* Au1 Ge1 La2, film with its surfaces parallel to the (110) planes, ~10 Å thick, indexed on the ordered crystal's axes: r2SCAN meta-GGA density of electronic states g(E) within roughly 0.2 eV on either side of the Fermi level 0.834 states/eV per atom
* orthorhombic Cu1 Se1 Y2 (Cmcm, orthorhombic), (100) surface, film thickness 11.6 Å: vdW-DF3-opt1 density of electronic states g(E) within roughly 0.2 eV on either side of the Fermi level 0.799 states/eV per atom
* trigonal Cu1 La1 Mg1 P2 (P3m1, trigonal): DFT (PBEsol) lowest zone-centre optic mode frequency (negative when imaginary) 101.9 1/cm
* tetragonal Hf1 Rh1 Sc1 Zn1 (P4mm, tetragonal): DFT-LDA V/N 16.4 Å^3/atom